DFT results

Zn$_2$Na$_2$O$_3$ (P4$_3$2$_1$2, No. 96) by r2SCAN => centroid of the Na-projected phonon DOS 201 cm⁻¹, centroid of the Zn-projected phonon DOS 186 cm⁻¹, centroid of the O-projected phonon DOS 383 cm⁻¹
PbCrO(BO3) (Pnma) by r²SCAN+U and HSE06 => electronic contribution to the dielectric constant 4.37, ionic dielectric constant 6.38, refractive index (RI) 2.09, birefringence 0.152, reflectivity below the band gap 0.124, high-frequency polarizability α$_∞$ 10.8 Å³ per formula unit
Ca$_2$SrTe$_3$ (P-3m1, No. 164), n-type carriers by HSE06 with spin–orbit coupling => maximum S²σ/τ at room temperature 10 ×10¹⁰ W/(m K² s), maximum S²σ/τ at 600 K 28 ×10¹⁰ W/(m K² s), maximum S²σ/τ at 900 K 50 ×10¹⁰ W/(m K² s)
eta-trimanganese dinitride by r2SCAN => average linear thermal expansion coefficient at 1000 K 11.8 10⁻⁶/K